Calculated properties

With HSE06, we obtain for BaIrGaO6 (#149) (remark: doubtful) a computed minimum direct energy gap of 1.137 eV.